## amorphous InGaZnO_x (In/Ga/Zn molar ratio 3/2/1), O atom (bonded to 1 In, 1 Ga and 1 Zn; 3.56 Å from the defect) at an O vacancy (charge 0; the missing O was bonded to 3 In; nearest metals In at 1.9 Å, In at 1.9 Å, In at 2.5 Å, In at 3.0 Å and Ga at 3.4 Å)
r²SCAN results
remark: not checked against measurements; a learned potential made the glass; with the core hole its sign may differ
initial-state O 1s core-level binding energy shift relative to the O average in the defect-free film: -0.27 eV
initial-state O 1s core-level binding energy shift relative to the same atom in the defect-free structure: -0.17 eV

## amorphous ternary oxide containing indium and gallium in a mole ratio of 1 to 1, O atom (bonded to 3 Ga; 2.99 Å from the defect) at an O vacancy with one H 2.1 Å away (charge -1; as H on metal; the missing O was bonded to 1 In and 2 Ga; the metals nearest to the vacant site are Ga at 1.4 Å, In at 1.7 Å, Ga at 2.5 Å, Ga at 3.4 Å and Ga at 3.4 Å)
r²SCAN results
remark: not checked against measurements; a learned potential made the glass; the structure isn't a minimum in HSE06; metals trap two of the electrons, and in HSE06 such forms are almost never as stable as charge +1; without the cell's charged background, about 0.2 eV higher per unit of positive charge; with the core hole its sign may differ
initial-state O 1s core-level binding energy shift relative to the O average in the defect-free film: 0.28 eV
initial-state O 1s core-level binding energy shift relative to the same atom in the defect-free structure: 0.09 eV

## amorphous ternary oxide containing indium and zinc in a mole ratio of 1 to 1, O atom (bonded to 1 In and 2 Zn; 2.68 Å from the defect) at an O vacancy (charge +2; the missing O was bonded to 4 In; nearest metals In at 1.7 Å, In at 2.5 Å, In at 2.7 Å, In at 2.7 Å and Zn at 3.5 Å)
r²SCAN results
remark: not checked against measurements; a learned potential made the glass; the structure isn't a minimum in HSE06; without the cell's charged background, about 0.2 eV higher per unit of positive charge; with the core hole its sign may differ
initial-state O 1s core-level binding energy shift relative to the O average in the defect-free film: 0.10 eV
initial-state O 1s core-level binding energy shift relative to the same atom in the defect-free structure: 0.50 eV

## amorphous InGaZnO_x (In/Ga/Zn molar ratio 2/2/1), O atom (bonded to 1 In, 1 Ga and 1 Zn; 2.93 Å from the defect) at interstitial H (charge +1; as a hydroxyl; nearest metals In at 2.7 Å, Zn at 2.9 Å, In at 3.0 Å, Zn at 3.0 Å and In at 3.0 Å)
r²SCAN results
remark: not checked against measurements; a learned potential made the glass; includes a lasting rearrangement of the glass; without the cell's charged background, about 0.2 eV higher per unit of positive charge; with the core hole its sign may differ
initial-state O 1s core-level binding energy shift relative to the O average in the defect-free film: -0.05 eV
initial-state O 1s core-level binding energy shift relative to the same atom in the defect-free structure: -0.21 eV

## amorphous In-Ga oxide (In:Ga = 2:1), O atom (bonded to 4 In; 3.16 Å from the defect) at interstitial H (charge -1; as H on metal; nearest metals In at 2.0 Å, In at 2.0 Å, Ga at 3.0 Å, Ga at 3.2 Å and In at 3.5 Å)
r²SCAN results
remark: not checked against measurements; a learned potential made the glass; usually not the lowest form at this charge; includes a lasting rearrangement of the glass; without the cell's charged background, about 0.2 eV higher per unit of positive charge; with the core hole its sign may differ
initial-state O 1s core-level binding energy shift relative to the O average in the defect-free film: -0.42 eV
initial-state O 1s core-level binding energy shift relative to the same atom in the defect-free structure: 0.02 eV

## amorphous InGaZnO_x (In/Ga/Zn molar ratio 1/3/2), O atom (bonded to 1 In and 3 Zn; to 1 In and 2 Zn without the defect; 3.81 Å from the defect) at interstitial H (charge -1; as a hydroxyl; nearest metals Zn at 2.4 Å, Zn at 2.4 Å, Zn at 2.4 Å, Ga at 2.6 Å and In at 2.7 Å)
r²SCAN results
remark: not checked against measurements; a learned potential made the glass; metals trap two of the electrons, and in HSE06 such forms are almost never as stable as charge +1; includes a lasting rearrangement of the glass; without the cell's charged background, about 0.2 eV higher per unit of positive charge; with the core hole its sign may differ
initial-state O 1s core-level binding energy shift relative to the O average in the defect-free film: -0.46 eV
initial-state O 1s core-level binding energy shift relative to the same atom in the defect-free structure: 0.24 eV

## amorphous InGaZnO_x (In/Ga/Zn molar ratio 1/3/6), O atom (bonded to 2 Ga and 1 Zn; 3.09 Å from the defect) at an O vacancy holding one H (charge -1; as H on metal; the missing O was bonded to 2 Ga and 1 Zn; nearest metals Ga at 1.7 Å, Zn at 1.9 Å, Ga at 2.5 Å, Zn at 3.2 Å and Ga at 3.3 Å)
r²SCAN results
remark: not checked against measurements; a learned potential made the glass; it may ionize in a larger cell; metals trap two of the electrons, and in HSE06 such forms are almost never as stable as charge +1; without the cell's charged background, about 0.2 eV higher per unit of positive charge; with the core hole its sign may differ
initial-state O 1s core-level binding energy shift relative to the O average in the defect-free film: -0.39 eV
initial-state O 1s core-level binding energy shift relative to the same atom in the defect-free structure: -0.32 eV

## amorphous ternary oxide containing gallium and zinc in a mole ratio of 1 to 2, O atom (of a hydroxyl; neighbours Zn at 2.05 Å (which has 3 O), Zn at 2.08 Å (5 O), Zn at 2.16 Å (5 O); H at 0.968 Å; 0.97 Å from the defect) at interstitial H (charge -1; as a hydroxyl; nearest metals Zn at 2.2 Å, Zn at 2.4 Å, Zn at 2.4 Å, Zn at 2.4 Å and Zn at 2.7 Å)
r²SCAN results
remark: not checked against measurements; a learned potential made the glass; metals trap two of the electrons, and in HSE06 such forms are almost never as stable as charge +1; includes a lasting rearrangement of the glass; without the cell's charged background, about 0.2 eV higher per unit of positive charge; with the core hole its sign may differ
initial-state O 1s core-level binding energy shift relative to the O average in the defect-free film: 0.67 eV
initial-state O 1s core-level binding energy shift relative to the same atom in the defect-free structure: 0.78 eV

## amorphous ternary oxide containing gallium and zinc in a mole ratio of 2 to 1, O atom (bonded to 2 Ga and 1 Zn; 2.40 Å from the defect) at an O vacancy (charge +2; the missing O was bonded to 2 Ga and 1 Zn; nearest metals Ga at 2.3 Å, Ga at 2.5 Å, Ga at 2.6 Å, Zn at 3.1 Å and Ga at 3.4 Å)
r²SCAN results
remark: not checked against measurements; a learned potential made the glass; without the cell's charged background, about 0.2 eV higher per unit of positive charge; with the core hole its sign may differ
initial-state O 1s core-level binding energy shift relative to the O average in the defect-free film: -0.10 eV
initial-state O 1s core-level binding energy shift relative to the same atom in the defect-free structure: 0.17 eV

## amorphous ternary oxide containing indium and gallium in a mole ratio of 1 to 5, O atom (bonded to 1 In and 2 Ga; 3.06 Å from the defect) at an O vacancy (charge 0; the missing O was bonded to 1 In and 2 Ga; nearest metals Ga at 1.5 Å, Ga at 1.7 Å, In at 2.2 Å, Ga at 3.5 Å and Ga at 3.6 Å)
r²SCAN results
remark: not checked against measurements; a learned potential made the glass; with the core hole its sign may differ
initial-state O 1s core-level binding energy shift relative to the O average in the defect-free film: -0.67 eV
initial-state O 1s core-level binding energy shift relative to the same atom in the defect-free structure: 0.08 eV

## amorphous ternary oxide containing gallium and zinc in a mole ratio of 1 to 5, O atom (bonded to 1 Ga and 2 Zn; 3.60 Å from the defect) at interstitial H (charge -1; as H on metal; nearest metals Zn at 1.7 Å, Zn at 1.7 Å, Zn at 2.2 Å, Zn at 2.8 Å and Zn at 3.4 Å)
r²SCAN results
remark: not checked against measurements; a learned potential made the glass; usually not the lowest form at this charge; without the cell's charged background, about 0.2 eV higher per unit of positive charge; with the core hole its sign may differ
initial-state O 1s core-level binding energy shift relative to the O average in the defect-free film: -0.48 eV
initial-state O 1s core-level binding energy shift relative to the same atom in the defect-free structure: -0.18 eV

## amorphous InGaZnO_x (In/Ga/Zn molar ratio 2/3/1), O atom (bonded to 3 In; 2.80 Å from the defect) at interstitial H (charge -1; as H on metal; nearest metals Ga at 1.6 Å, In at 2.0 Å, Zn at 3.0 Å, Ga at 3.1 Å and In at 3.5 Å)
r²SCAN results
remark: not checked against measurements; a learned potential made the glass; usually not the lowest form at this charge; includes a lasting rearrangement of the glass; without the cell's charged background, about 0.2 eV higher per unit of positive charge; with the core hole its sign may differ
initial-state O 1s core-level binding energy shift relative to the O average in the defect-free film: -0.32 eV
initial-state O 1s core-level binding energy shift relative to the same atom in the defect-free structure: 0.12 eV

## amorphous ternary oxide containing gallium and zinc in a mole ratio of 5 to 1, O atom (bonded to 2 Ga and 1 Zn; 2.77 Å from the defect) at an O vacancy holding one H (charge -1; as H on metal; the missing O was bonded to 3 Ga; nearest metals Ga at 1.5 Å, Ga at 1.5 Å, Ga at 1.8 Å, Ga at 3.3 Å and Ga at 3.5 Å)
r²SCAN results
remark: not checked against measurements; a learned potential made the glass; metals trap two of the electrons; without the cell's charged background, about 0.2 eV higher per unit of positive charge; with the core hole its sign may differ
initial-state O 1s core-level binding energy shift relative to the O average in the defect-free film: 0.03 eV
initial-state O 1s core-level binding energy shift relative to the same atom in the defect-free structure: -0.17 eV

## amorphous InGaZnO_x (In/Ga/Zn molar ratio 2/1/3), O atom (bonded to 3 In and 1 Zn; to 3 In and 2 Zn without the defect; 2.33 Å from the defect) at an O vacancy (charge +2; the missing O was bonded to 3 In and 1 Ga; nearest metals In at 2.2 Å, In at 2.3 Å, In at 2.5 Å, Ga at 2.6 Å and Ga at 3.1 Å)
r²SCAN results
remark: not checked against measurements; a learned potential made the glass; without the cell's charged background, about 0.2 eV higher per unit of positive charge; with the core hole its sign may differ
initial-state O 1s core-level binding energy shift relative to the O average in the defect-free film: -0.26 eV
initial-state O 1s core-level binding energy shift relative to the same atom in the defect-free structure: 0.14 eV

## amorphous In-Zn oxide (In:Zn = 5:1), O atom (bonded to 4 In; to 3 In without the defect; 3.19 Å from the defect) at interstitial H (charge -1; as a hydroxyl; nearest metals In at 2.6 Å, In at 2.7 Å, In at 2.7 Å, In at 3.0 Å and In at 3.1 Å)
r²SCAN results
remark: not checked against measurements; a learned potential made the glass; it may ionize in a larger cell; metals trap two of the electrons, and in HSE06 such forms are almost never as stable as charge +1; includes a lasting rearrangement of the glass; without the cell's charged background, about 0.2 eV higher per unit of positive charge; with the core hole its sign may differ
initial-state O 1s core-level binding energy shift relative to the O average in the defect-free film: 0.15 eV
initial-state O 1s core-level binding energy shift relative to the same atom in the defect-free structure: 0.31 eV

## amorphous InGaZnO_x (In/Ga/Zn molar ratio 1/4/1), O atom (bonded to 3 In and 1 Ga; 2.83 Å from the defect) at an O vacancy (charge 0; the missing O was bonded to 2 Ga; nearest metals Ga at 1.7 Å, Ga at 1.7 Å, Zn at 2.7 Å, Ga at 2.9 Å and Zn at 3.1 Å)
r²SCAN results
remark: not checked against measurements; a learned potential made the glass; with the core hole its sign may differ
initial-state O 1s core-level binding energy shift relative to the O average in the defect-free film: -0.03 eV
initial-state O 1s core-level binding energy shift relative to the same atom in the defect-free structure: 0.03 eV

## amorphous InGaZnO_x (In/Ga/Zn molar ratio 10/1/1), O atom (bonded to 3 In; 3.06 Å from the defect) at an O vacancy holding one H (charge +1; as H on metal; the missing O was bonded to 2 In and 1 Ga; nearest metals Ga at 2.0 Å, In at 2.3 Å, In at 2.7 Å, Zn at 3.7 Å and Ga at 3.8 Å)
r²SCAN results
remark: not checked against measurements; a learned potential made the glass; without the cell's charged background, about 0.2 eV higher per unit of positive charge; with the core hole its sign may differ
initial-state O 1s core-level binding energy shift relative to the O average in the defect-free film: 0.41 eV
initial-state O 1s core-level binding energy shift relative to the same atom in the defect-free structure: 0.31 eV

## amorphous InGaZnO_x (In/Ga/Zn molar ratio 1/2/1), O atom (bonded to 1 In, 2 Ga and 1 Zn; 3.74 Å from the defect) at an O vacancy holding one H (charge +1; as H on metal; the missing O was bonded to 1 In and 2 Zn; nearest metals Zn at 1.9 Å, In at 1.9 Å, Zn at 1.9 Å, Ga at 3.5 Å and Ga at 3.7 Å)
r²SCAN results
remark: not checked against measurements; a learned potential made the glass; includes a lasting rearrangement of the glass; without the cell's charged background, about 0.2 eV higher per unit of positive charge; with the core hole its sign may differ
initial-state O 1s core-level binding energy shift relative to the O average in the defect-free film: 0.59 eV
initial-state O 1s core-level binding energy shift relative to the same atom in the defect-free structure: 0.01 eV